Compound & Case & Functional & Share of the extra electron's orbital in the relaxed anion that lies outside the free atoms' occupied shells [%] \\
\hline
gaseous SbO2(OH) & name: hydroxodioxoantimony & ωB97M-V//ωB97X-D3(BJ) & 5 \\